Crystal  Symmetry  System  Theory  Remark  Result
ZnRh2Se4  Fd-3m  temperature: 600, bands: hse06, carriers: electrons, doping: 19  phonons at Γ and the response to a field (r2SCAN+rVV10)  -  static permittivity, as AMSET was given it 15.3; polar phonon's effective energy 20 meV
Zn4Al13O22(NO2)2F  P-1  -  r2SCAN+rVV10  -  shear modulus 81 GPa; Young's modulus 208 GPa
AlMoF6  P21/c  -  r2SCAN+U+rVV10  without scattering by spins  lattice thermal conductivity along a at 300 K by the Boltzmann equation in r2SCAN+U 7.74 W/(m K); lattice thermal conductivity along b at 300 K by the Boltzmann equation in r2SCAN+U 7.65 W/(m K); lattice thermal conductivity along c at 300 K by the Boltzmann equation in r2SCAN+U 8.91 W/(m K); mean lattice thermal conductivity with one isotope of each element at 300 K by the Boltzmann equation in r2SCAN+U 8.14 W/(m K); lattice thermal conductivity in its best direction at 300 K by the Boltzmann equation in r2SCAN+U 9.00 W/(m K)
YZrTaO6  P312  -  PBE0  -  calculated band gap 6.50 eV
Tl2Sr2Pb2Mg3Ge4S16  I-42d  -  hybrid DFT (HSE06)  -  net moment 0.00 μB/atom
Cr5Ge3  I4/mcm  -  DFT (r2SCAN)  -  shear modulus 53 GPa; Young's modulus 130 GPa
MgB4  Pnma  -  DFT (r2SCAN)  -  free path beyond which half of the heat is carried at 300 K by the Boltzmann equation in r2SCAN 37.3 nm; mean lattice thermal conductivity with one isotope of each element at 300 K by the Boltzmann equation in r2SCAN 15.58 W/(m K); share of the heat-carrying phonons' scattering that is by four-phonon collisions at 300 K by the Boltzmann equation in r2SCAN 8.1 %
SrAc2O4  I-42d  -  DFT (r2SCAN)  -  bulk modulus 97 GPa
NH4In8(PH4)I10  P1  -  r2SCAN+rVV10  -  shear modulus 5 GPa; Young's modulus 14 GPa
Mg2SeS  Pna21  (110) surface  DFT (r2SCAN)  -  surface energy 0.57 J/m2
V3W6Mo2  C2/m  (010)-oriented surface  DFT (r2SCAN)  -  work function 4.76 eV
AgCd3Ga5AlN6  P3m1  -  DFT (r2SCAN)  -  net moment 0.00 μB/atom